Simulation summary

Sc,V-codoped polar orthorhombic ZrO₂ (Pca2₁) with 3.12% Sc and 3.12% V on the cation sites, mechanically free, single Zr₃₀ScVO₆₄ SQS, monodomain, long axis as 1, polarization as 3, sign of P taken from the fluorite reference by r²SCAN (remark: not checked against measurements) -> elastic stiffness constant C11 304 GPa, elastic stiffness constant C22 372 GPa, elastic stiffness constant C33 371 GPa, elastic stiffness constant C23 123 GPa, elastic stiffness constant C13 89 GPa, elastic stiffness constant C12 116 GPa
ZrO₂ (polar orthorhombic, Pca2_1) co-doped with Al on 3.12% and Ga on 3.12% of cation sites, with charge-compensating vacancies on 1.56% of the O sublattice, mechanically free, single Zr₃₀AlGaO₆₃ SQS, monodomain, long axis as 1, polarization as 3, sign of P taken from the fluorite reference by r²SCAN+rVV10 (remark: not checked against measurements) -> elastic stiffness constant C11 317 GPa, elastic stiffness constant C22 376 GPa, elastic stiffness constant C33 386 GPa, elastic stiffness constant C23 128 GPa, elastic stiffness constant C13 98 GPa, elastic stiffness constant C12 125 GPa
lanthanum-doped wurtzite AlN (16.7% of cation sites) with dopants filling consecutive basal planes in turn, Al₄₀La₈N₄₈ supercell, zero stress, monodomain by GGA-PBEsol (remark: not checked against measurements) -> elastic stiffness constant C11 267 GPa, elastic stiffness constant C12 116 GPa, elastic stiffness constant C13 103 GPa, elastic stiffness constant C33 266 GPa, elastic stiffness constant C44 19 GPa
wurtzite AlN doped with 8.33% B on the cation sites, (0001) monodomain film, in-plane biaxial strain -1%, a single quasi-random Al₄₄B₄N₄₈ configuration by r²SCAN (remark: not checked against measurements) -> elastic stiffness constant C11 444 GPa, elastic stiffness constant C12 157 GPa, elastic stiffness constant C13 112 GPa, elastic stiffness constant C33 420 GPa, elastic stiffness constant C44 125 GPa
AlN (wurtzite), Ca content 4.17% and Sn content 4.17% of cation sites, stress-free, Al₄₄Ca₂Sn₂N₄₈ SQS supercell, one configuration, monodomain by GGA-PBEsol (remark: not checked against measurements) -> elastic stiffness constant C11 346 GPa, elastic stiffness constant C12 131 GPa, elastic stiffness constant C13 108 GPa, elastic stiffness constant C33 321 GPa, elastic stiffness constant C44 101 GPa
polar orthorhombic (Pca21) ZrO2 with Ce on 18.8% of the cation sites, stress-free, one quasi-random Zr26Ce6O64 cell, single domain, axis 1 the long one and 3 along the polarization as counted from fluorite by r²SCAN+rVV10 (remark: not checked against measurements) -> elastic stiffness constant C11 335 GPa, elastic stiffness constant C22 383 GPa, elastic stiffness constant C33 376 GPa, elastic stiffness constant C23 139 GPa, elastic stiffness constant C13 118 GPa, elastic stiffness constant C12 143 GPa
Ce-alloyed polar Pca2₁ Hf₀.₅Zr₀.₅O₂ with Ce on 6.25% of cation sites, (111) thin film under -3% epitaxial strain, equal biaxial, one Hf₁₅Zr₁₅Ce₂O₆₄ SQS supercell, single-domain, Cartesian 1 along the longest lattice vector of the polar cell, 3 along +P with fluorite as the zero of polarization by r²SCAN (remark: not checked against measurements) -> elastic stiffness constant C11 421 GPa, elastic stiffness constant C22 417 GPa, elastic stiffness constant C33 401 GPa, elastic stiffness constant C23 146 GPa, elastic stiffness constant C13 142 GPa, elastic stiffness constant C12 179 GPa
Y,Ta-codoped polar orthorhombic Hf₀.₅Zr₀.₅O₂ (Pca2₁) with 3.12% Y and 3.12% Ta on the cation sites, mechanically free, single Hf₁₅Zr₁₅YTaO₆₄ SQS, monodomain, long axis as 1, polarization as 3, sign of P taken from the fluorite reference by r²SCAN (remark: not checked against measurements) -> elastic stiffness constant C11 357 GPa, elastic stiffness constant C22 398 GPa, elastic stiffness constant C33 388 GPa, elastic stiffness constant C23 128 GPa, elastic stiffness constant C13 103 GPa, elastic stiffness constant C12 137 GPa
HfO₂ (polar orthorhombic, Pca2_1) co-doped with Al on 12.5% and Ce on 6.25% of cation sites, with charge-compensating vacancies on 3.12% of the O sublattice, mechanically free, single Hf₂₆Al₄Ce₂O₆₂ SQS, monodomain, long axis as 1, polarization as 3, sign of P taken from the fluorite reference by HSE (remark: not checked against measurements; the polar phase is strongly distorted) -> elastic stiffness constant C11 245 GPa, elastic stiffness constant C22 333 GPa, elastic stiffness constant C33 336 GPa, elastic stiffness constant C23 91 GPa, elastic stiffness constant C13 46 GPa, elastic stiffness constant C12 78 GPa
polar orthorhombic (Pca21) Hf0.5Zr0.5O2 with Gd on 6.25% of the cation sites and compensating vacancies on 1.56% of the O sites, (111) film at +3% biaxial strain, one quasi-random Hf15Zr15Gd2O63 cell, single domain, axis 1 the long one and 3 along the polarization as counted from fluorite by r²SCAN (remark: not checked against measurements; the polar phase is strongly distorted) -> elastic stiffness constant C11 160 GPa, elastic stiffness constant C22 319 GPa, elastic stiffness constant C33 331 GPa, elastic stiffness constant C23 77 GPa, elastic stiffness constant C13 19 GPa, elastic stiffness constant C12 31 GPa
wurtzite GaN doped with 37.5% Sc on the cation sites, stress-free, Ga₃₀Sc₁₈N₄₈ SQS supercell, one configuration, monodomain by r²SCAN (remark: not checked against measurements) -> elastic stiffness constant C11 278 GPa, elastic stiffness constant C12 137 GPa, elastic stiffness constant C13 124 GPa, elastic stiffness constant C33 220 GPa, elastic stiffness constant C44 76 GPa
polar orthorhombic (Pca21) Hf₀.₅Zr₀.₅O₂ with La on 12.5% of the cation sites and compensating vacancies on 3.12% of the O sites, (001) thin film under +2% epitaxial strain, equal biaxial, one Hf₁₄Zr₁₄La₄O₆₂ SQS supercell, single-domain, Cartesian 1 along the longest lattice vector of the polar cell, 3 along +P with fluorite as the zero of polarization by GGA-PBEsol (remark: not checked against measurements; the polar phase is strongly distorted) -> elastic stiffness constant C11 230 GPa, elastic stiffness constant C22 312 GPa, elastic stiffness constant C33 326 GPa, elastic stiffness constant C23 111 GPa, elastic stiffness constant C13 87 GPa, elastic stiffness constant C12 77 GPa
wurtzite BeO with Mg on 41.7% of the cation sites, stress-free, one quasi-random Be28Mg20O48 cell, single domain by r²SCAN+rVV10 (remark: not checked against measurements) -> elastic stiffness constant C11 244 GPa, elastic stiffness constant C12 111 GPa, elastic stiffness constant C13 119 GPa, elastic stiffness constant C33 220 GPa, elastic stiffness constant C44 87 GPa
wurtzite Al₀.₈₃Sc₀.₁₇N doped with 16.7% Ga on the cation sites, stress-free, Al₃₂Sc₈Ga₈N₄₈ SQS supercell, one configuration, monodomain by r²SCAN+rVV10 (remark: not checked against measurements) -> elastic stiffness constant C11 345 GPa, elastic stiffness constant C12 145 GPa, elastic stiffness constant C13 123 GPa, elastic stiffness constant C33 298 GPa, elastic stiffness constant C44 104 GPa
GaN (wurtzite), Zn content 25% and Nb content 12.5% of cation sites, stress-free, Ga₃₀Zn₁₂Nb₆N₄₈ SQS supercell, one configuration, monodomain by r²SCAN+rVV10 (remark: not checked against measurements) -> elastic stiffness constant C11 296 GPa, elastic stiffness constant C12 132 GPa, elastic stiffness constant C13 107 GPa, elastic stiffness constant C33 300 GPa, elastic stiffness constant C44 74 GPa
polar orthorhombic (Pca21) HfO₂ with Mg on 3.12% of the cation sites and compensating vacancies on 1.56% of the O sites, (001) thin film under -3% epitaxial strain, equal biaxial, one Hf₃₁MgO₆₃ SQS supercell, single-domain, Cartesian 1 along the longest lattice vector of the polar cell, 3 along +P with fluorite as the zero of polarization by GGA-PBEsol (remark: not checked against measurements) -> elastic stiffness constant C11 462 GPa, elastic stiffness constant C22 393 GPa, elastic stiffness constant C33 431 GPa, elastic stiffness constant C23 163 GPa, elastic stiffness constant C13 151 GPa, elastic stiffness constant C12 217 GPa
wurtzite Ga₀.₇₅Sc₀.₂₅N doped with 16.7% Lu on the cation sites, stress-free, Ga₂₈Sc₁₂Lu₈N₄₈ SQS supercell, one configuration, monodomain by HSE (remark: not checked against measurements) -> elastic stiffness constant C11 263 GPa, elastic stiffness constant C12 136 GPa, elastic stiffness constant C13 122 GPa, elastic stiffness constant C33 189 GPa, elastic stiffness constant C44 78 GPa
ZrO₂ in the polar orthorhombic Pca2_1 structure with Ta replacing 12.5% of the cations and 3.12% of the cation sites left empty for charge compensation, mechanically free, single Zr₂₇Ta₄O₆₄ SQS, monodomain, long axis as 1, polarization as 3, sign of P taken from the fluorite reference by GGA-PBEsol (remark: not checked against measurements) -> elastic stiffness constant C11 340 GPa, elastic stiffness constant C22 351 GPa, elastic stiffness constant C33 338 GPa, elastic stiffness constant C23 115 GPa, elastic stiffness constant C13 104 GPa, elastic stiffness constant C12 133 GPa
polar orthorhombic (Pca21) Hf0.5Zr0.5O2 with Mg on 6.25% of the cation sites and compensating vacancies on 3.12% of the O sites, stress-free, one quasi-random Hf15Zr15Mg2O62 cell, single domain, axis 1 the long one and 3 along the polarization as counted from fluorite by GGA-PBEsol (remark: not checked against measurements) -> elastic stiffness constant C11 341 GPa, elastic stiffness constant C22 368 GPa, elastic stiffness constant C33 377 GPa, elastic stiffness constant C23 128 GPa, elastic stiffness constant C13 108 GPa, elastic stiffness constant C12 138 GPa
wurtzite GaN with Sc on 50% of the cation sites, (0001) film at +3% biaxial strain, one quasi-random Ga24Sc24N48 cell, single domain by DFT-LDA (remark: not checked against measurements) -> elastic stiffness constant C11 258 GPa, elastic stiffness constant C12 155 GPa, elastic stiffness constant C13 127 GPa, elastic stiffness constant C33 128 GPa, elastic stiffness constant C44 105 GPa
polar orthorhombic (Pca21) Hf₀.₇₅Zr₀.₂₅O₂ with Sr on 3.12% of the cation sites and compensating vacancies on 1.56% of the O sites, mechanically free, single Hf₂₃Zr₈SrO₆₃ SQS, monodomain, long axis as 1, polarization as 3, sign of P taken from the fluorite reference by GGA-PBEsol (remark: not checked against measurements) -> elastic stiffness constant C11 367 GPa, elastic stiffness constant C22 368 GPa, elastic stiffness constant C33 365 GPa, elastic stiffness constant C23 122 GPa, elastic stiffness constant C13 115 GPa, elastic stiffness constant C12 144 GPa
wurtzite Ga₀.₇₅Sc₀.₂₅N doped with 4.17% La on the cation sites, stress-free, Ga₃₄Sc₁₂La₂N₄₈ SQS supercell, one configuration, monodomain by GGA-PBEsol (remark: not checked against measurements) -> elastic stiffness constant C11 264 GPa, elastic stiffness constant C12 133 GPa, elastic stiffness constant C13 113 GPa, elastic stiffness constant C33 234 GPa, elastic stiffness constant C44 69 GPa
wurtzite AlN with Mg on 8.33% of the cation sites and Si on 8.33% of the cation sites, (0001) film at +3% biaxial strain, one quasi-random Al40Mg4Si4N48 cell, single domain by r²SCAN+rVV10 (remark: not checked against measurements) -> elastic stiffness constant C11 335 GPa, elastic stiffness constant C12 95 GPa, elastic stiffness constant C13 105 GPa, elastic stiffness constant C33 274 GPa, elastic stiffness constant C44 127 GPa
GaN (wurtzite), Zn content 6.25% and W content 2.08% of cation sites, stress-free, Ga₄₄Zn₃WN₄₈ SQS supercell, one configuration, monodomain by GGA-PBEsol (remark: not checked against measurements) -> elastic stiffness constant C11 329 GPa, elastic stiffness constant C12 127 GPa, elastic stiffness constant C13 93 GPa, elastic stiffness constant C33 353 GPa, elastic stiffness constant C44 85 GPa